compound  symmetry  method  remark  energy relative to the composition-weighted average of In3GaTeSe3 and Al3GaTeSe3 in their R3m forms [meV per atom]
Al2InGaTeSe3  Pm, #6  HSE06+D3(BJ)  doubtful: it includes the strain energy of another functional's geometry  -11.22